Relaxed structures from a DFT study of NH2NH adsorbed on Ru(0001) precovered with 2.9 PF3 per nm²

They can include metastable forms and reference structures, such as a clean host or a free molecule. Learned potentials proposed many of the starting structures, and made any amorphous part.

A slab (F9H3N2P3Ru64), relaxed in rev-vdW-DF2 with the first 32 atoms held:
81
Lattice="10.8425 0 0 -5.4212 9.3898 0 0 0 22.5" pbc="T T F"
Ru 0 1.565 6
Ru 2.711 1.565 6
Ru 5.421 1.565 6
Ru 8.132 1.565 6
Ru -1.355 3.912 6
Ru 1.355 3.912 6
Ru 4.066 3.912 6
Ru 6.777 3.912 6
Ru -2.711 6.26 6
Ru 0 6.26 6
Ru 2.711 6.26 6
Ru 5.421 6.26 6
Ru -4.066 8.607 6
Ru -1.355 8.607 6
Ru 1.355 8.607 6
Ru 4.066 8.607 6
Ru 1.355 0.783 8.138
Ru 4.066 0.783 8.138
Ru 6.777 0.783 8.138
Ru 9.487 0.783 8.138
Ru 0 3.13 8.138
Ru 2.711 3.13 8.138
Ru 5.421 3.13 8.138
Ru 8.132 3.13 8.138
Ru -1.355 5.477 8.138
Ru 1.355 5.477 8.138
Ru 4.066 5.477 8.138
Ru 6.777 5.477 8.138
Ru -2.711 7.825 8.138
Ru 0 7.825 8.138
Ru 2.711 7.825 8.138
Ru 5.421 7.825 8.138
Ru 4.063 8.608 10.248
Ru 0.017 1.557 10.264
Ru 2.72 1.553 10.271
Ru 5.413 1.573 10.251
Ru 8.14 1.567 10.27
Ru -1.348 3.907 10.259
Ru 1.353 3.912 10.259
Ru 4.081 3.911 10.274
Ru 6.782 3.897 10.271
Ru -2.712 6.266 10.264
Ru 0.012 6.262 10.282
Ru 2.726 6.254 10.265
Ru 5.43 6.252 10.259
Ru -4.052 8.603 10.265
Ru -1.34 8.61 10.275
Ru 1.368 8.596 10.265
Ru 1.371 0.775 12.323
Ru 4.06 0.767 12.333
Ru 9.505 0.75 12.303
Ru 5.444 3.144 12.327
Ru 1.388 5.514 12.317
Ru 4.079 5.477 12.324
Ru 6.761 5.463 12.314
Ru -0.001 7.824 12.326
Ru 2.704 7.794 12.32
Ru -2.688 7.851 12.324
Ru 6.773 0.769 12.443
Ru -0.047 3.114 12.369
Ru 2.715 3.134 12.437
Ru 8.173 3.144 12.377
Ru -1.355 5.514 12.355
Ru 5.424 7.823 12.446
N -1.351 3.363 14.017
N -1.334 4.763 14.398
P 6.795 0.759 14.631
P 2.704 3.236 14.628
P 5.484 7.786 14.637
H -1.347 2.746 14.839
H -2.172 5.012 14.943
H -0.483 4.982 14.934
F 8.189 0.899 15.411
F 1.48 3.915 15.42
F 3.841 4.016 15.413
F 6.533 6.855 15.403
F 2.743 1.915 15.503
F 6.032 1.869 15.474
F 4.214 7.345 15.478
F 0.845 8.901 15.456
F -5.043 9.109 15.459

A slab (F9H3N2P3Ru64), relaxed in rev-vdW-DF2 with the first 32 atoms held:
81
Lattice="10.8425 0 0 -5.4212 9.3898 0 0 0 22.5" pbc="T T F"
Ru 0 1.565 6
Ru 2.711 1.565 6
Ru 5.421 1.565 6
Ru 8.132 1.565 6
Ru -1.355 3.912 6
Ru 1.355 3.912 6
Ru 4.066 3.912 6
Ru 6.777 3.912 6
Ru -2.711 6.26 6
Ru 0 6.26 6
Ru 2.711 6.26 6
Ru 5.421 6.26 6
Ru -4.066 8.607 6
Ru -1.355 8.607 6
Ru 1.355 8.607 6
Ru 4.066 8.607 6
Ru 1.355 0.783 8.138
Ru 4.066 0.783 8.138
Ru 6.777 0.783 8.138
Ru 9.487 0.783 8.138
Ru 0 3.13 8.138
Ru 2.711 3.13 8.138
Ru 5.421 3.13 8.138
Ru 8.132 3.13 8.138
Ru -1.355 5.477 8.138
Ru 1.355 5.477 8.138
Ru 4.066 5.477 8.138
Ru 6.777 5.477 8.138
Ru -2.711 7.825 8.138
Ru 0 7.825 8.138
Ru 2.711 7.825 8.138
Ru 5.421 7.825 8.138
Ru 0.021 1.556 10.256
Ru 2.72 1.555 10.267
Ru 5.426 1.555 10.262
Ru 8.133 1.563 10.278
Ru -1.348 3.905 10.258
Ru 1.356 3.914 10.267
Ru 4.079 3.914 10.268
Ru 6.782 3.904 10.274
Ru 5.432 6.247 10.261
Ru -2.706 6.267 10.261
Ru 0.014 6.255 10.274
Ru 2.718 6.254 10.254
Ru -4.053 8.602 10.269
Ru -1.356 8.606 10.265
Ru 1.37 8.607 10.265
Ru 4.066 8.598 10.255
Ru 9.483 0.747 12.3
Ru 1.373 0.766 12.322
Ru 4.065 0.789 12.328
Ru 6.783 0.806 12.33
Ru 5.449 3.123 12.33
Ru 1.396 5.504 12.319
Ru 4.072 5.473 12.325
Ru 6.764 5.47 12.318
Ru -2.707 7.843 12.325
Ru 2.717 7.808 12.316
Ru -0.05 3.104 12.366
Ru 2.712 3.135 12.43
Ru 8.153 3.111 12.379
Ru -1.362 5.484 12.352
Ru 5.427 7.815 12.443
Ru 0.017 7.846 12.451
N -1.364 3.323 14.012
N -1.348 4.72 14.392
P 2.564 3.17 14.617
P 5.421 7.8 14.636
P 0.099 8.183 14.618
H -1.35 2.704 14.833
H -0.503 4.948 14.932
H -2.186 4.971 14.934
F 1.453 8.6 15.341
F -0.819 9.276 15.32
F 2 1.918 15.418
F 1.637 4.255 15.358
F 4.445 6.842 15.443
F -4.1 7.424 15.445
F 3.844 3.406 15.519
F 5.087 9.125 15.451
F -0.262 7.005 15.645

A slab (F9H3N2P3Ru64), relaxed in rev-vdW-DF2 with the first 32 atoms held:
81
Lattice="10.8425 0 0 -5.4212 9.3898 0 0 0 22.5" pbc="T T F"
Ru 0 1.565 6
Ru 2.711 1.565 6
Ru 5.421 1.565 6
Ru 8.132 1.565 6
Ru -1.355 3.912 6
Ru 1.355 3.912 6
Ru 4.066 3.912 6
Ru 6.777 3.912 6
Ru -2.711 6.26 6
Ru 0 6.26 6
Ru 2.711 6.26 6
Ru 5.421 6.26 6
Ru -4.066 8.607 6
Ru -1.355 8.607 6
Ru 1.355 8.607 6
Ru 4.066 8.607 6
Ru 1.355 0.783 8.138
Ru 4.066 0.783 8.138
Ru 6.777 0.783 8.138
Ru 9.487 0.783 8.138
Ru 0 3.13 8.138
Ru 2.711 3.13 8.138
Ru 5.421 3.13 8.138
Ru 8.132 3.13 8.138
Ru -1.355 5.477 8.138
Ru 1.355 5.477 8.138
Ru 4.066 5.477 8.138
Ru 6.777 5.477 8.138
Ru -2.711 7.825 8.138
Ru 0 7.825 8.138
Ru 2.711 7.825 8.138
Ru 5.421 7.825 8.138
Ru 0.015 1.555 10.267
Ru 2.709 1.566 10.265
Ru 5.425 1.566 10.258
Ru 8.144 1.563 10.253
Ru -1.354 3.911 10.251
Ru 1.373 3.914 10.261
Ru 4.071 3.897 10.263
Ru 6.771 3.907 10.273
Ru 0.015 6.246 10.277
Ru 2.714 6.241 10.271
Ru -2.702 6.258 10.287
Ru 5.428 6.265 10.258
Ru -4.058 8.612 10.281
Ru -1.343 8.595 10.256
Ru 1.35 8.607 10.258
Ru 4.078 8.598 10.261
Ru 1.347 0.752 12.33
Ru 2.711 3.113 12.325
Ru 5.455 3.125 12.322
Ru 8.113 3.184 12.311
Ru -1.355 5.495 12.326
Ru 1.346 5.479 12.328
Ru 6.794 5.484 12.32
Ru -2.72 7.809 12.331
Ru -0.019 7.777 12.316
Ru 2.69 7.816 12.333
Ru 5.467 7.829 12.328
Ru 4.066 0.777 12.432
Ru 6.852 0.816 12.358
Ru 9.448 0.757 12.372
Ru 0.012 3.141 12.438
Ru 4.077 5.445 12.463
N 8.129 0.527 14.014
N 2.683 8.524 14.398
P 4.333 0.615 14.6
P -0.111 3.181 14.624
P 4.2 5.134 14.627
H 8.137 1.155 14.828
H 1.833 8.3 14.934
H 3.515 8.268 14.941
F -0.291 8.748 15.23
F 3.329 4.008 15.336
F 5.574 4.778 15.339
F 5.139 1.711 15.424
F -1.531 3.021 15.353
F 0.641 2.098 15.505
F 0.352 4.453 15.451
F 3.096 0.514 15.581
F 3.8 6.296 15.663

A slab (F9H3N2P3Ru64), relaxed in rev-vdW-DF2 with the first 32 atoms held:
81
Lattice="10.8425 0 0 -5.4212 9.3898 0 0 0 22.5" pbc="T T F"
Ru 0 1.565 6
Ru 2.711 1.565 6
Ru 5.421 1.565 6
Ru 8.132 1.565 6
Ru -1.355 3.912 6
Ru 1.355 3.912 6
Ru 4.066 3.912 6
Ru 6.777 3.912 6
Ru -2.711 6.26 6
Ru 0 6.26 6
Ru 2.711 6.26 6
Ru 5.421 6.26 6
Ru -4.066 8.607 6
Ru -1.355 8.607 6
Ru 1.355 8.607 6
Ru 4.066 8.607 6
Ru 1.355 0.783 8.138
Ru 4.066 0.783 8.138
Ru 6.777 0.783 8.138
Ru 9.487 0.783 8.138
Ru 0 3.13 8.138
Ru 2.711 3.13 8.138
Ru 5.421 3.13 8.138
Ru 8.132 3.13 8.138
Ru -1.355 5.477 8.138
Ru 1.355 5.477 8.138
Ru 4.066 5.477 8.138
Ru 6.777 5.477 8.138
Ru -2.711 7.825 8.138
Ru 0 7.825 8.138
Ru 2.711 7.825 8.138
Ru 5.421 7.825 8.138
Ru 0.001 1.568 10.266
Ru 2.724 1.563 10.269
Ru 5.42 1.569 10.259
Ru 8.143 1.565 10.27
Ru -1.349 3.903 10.267
Ru 1.356 3.906 10.262
Ru 4.067 3.911 10.277
Ru 6.791 3.9 10.262
Ru -2.705 6.264 10.273
Ru 0.014 6.262 10.264
Ru 2.716 6.25 10.278
Ru 5.425 6.259 10.258
Ru -4.06 8.6 10.268
Ru -1.348 8.603 10.256
Ru 1.355 8.602 10.258
Ru 4.078 8.619 10.258
Ru 4.068 0.783 12.322
Ru 9.484 0.8 12.324
Ru 0.005 3.125 12.329
Ru 5.409 3.116 12.316
Ru 8.154 3.119 12.324
Ru 2.725 3.155 12.332
Ru 1.376 5.465 12.328
Ru -2.663 7.846 12.318
Ru -0.006 7.833 12.32
Ru 2.686 7.836 12.301
Ru 1.36 0.778 12.432
Ru 6.773 0.791 12.444
Ru 4.064 5.504 12.378
Ru 6.778 5.46 12.352
Ru 5.379 7.786 12.365
Ru -1.329 5.481 12.451
N 4.909 6.543 14.015
N 6.126 5.857 14.394
P 1.313 0.642 14.62
P 6.755 0.802 14.637
P -0.991 5.389 14.617
H 4.379 6.864 14.836
H 5.924 5.006 14.936
H 6.748 6.473 14.934
F -0.545 4.036 15.325
F 0.078 6.324 15.332
F 5.44 0.429 15.445
F -0.052 0.777 15.421
F 7.079 2.141 15.44
F -3.63 8.686 15.36
F 2.157 1.635 15.52
F 2.32 9.251 15.457
F -2.18 5.709 15.646
